Calculated properties

iron aluminum germanide FeAlGe [P4_2/mmc] | r2SCAN meta-GGA | density of states within about 0.4 eV of the Fermi energy: 0.606 states/eV per atom
Ta2WV3C6 [C2/m] | BLYP | density of states within about 0.4 eV of the Fermi energy: 0.492 states/eV per atom